| Crystal | System | Functional | Remark | Result |
|---|---|---|---|---|
| amorphous In-Ga-Zn-O (In:Ga:Zn = 1:1:2) | O atom (bonded to 3 In and 1 Zn at 2.02 to 2.17 Å), defect-free, melt-quenched sample 2 | HSE06 on r2SCAN geometries | such values missed their lab check; a learned potential made the glass | ¹⁷O quadrupole coupling constant (C_Q) -1.13 MHz |
| wurtzite Al0.75Sc0.25N with Zr on 6.25% of the cation sites and compensating vacancies on 2.08% of the cation sites | (0001) film at +2% biaxial strain, one quasi-random Al32Sc12Zr3N48 cell, single domain | DFT-r2SCAN | not checked against measurements | elastic modulus C11 284 GPa; elastic modulus C12 133 GPa; elastic modulus C13 122 GPa; elastic modulus C33 180 GPa; elastic modulus C44 118 GPa |
| isolated neutral Ga–Se atom pair | head-on impact, CM-frame energies, lowest electronic state obtained | scalar-relativistic PBE0 | not checked against measurements | closest-approach distance at 1 eV 1.690 Å; closest-approach distance at 3 eV 1.624 Å; closest-approach distance at 10 eV 1.476 Å; closest-approach distance at 30 eV 1.274 Å; closest-approach distance at 100 eV 1.017 Å; closest-approach distance at 300 eV 0.803 Å |
| gaseous Si(vinyl)Cl | name: chloro(vinyl)silicon | PBE0-D3(BJ)//ωB97X-D3(BJ) | not checked against measurements | IE_v 8.80 eV; adiabatic ionization potential 8.35 eV; vertical electron affinity EA_v 0.97 eV; adiabatic electron affinity 1.25 eV; vertical detachment energy (VDE) of the anion 1.41 eV |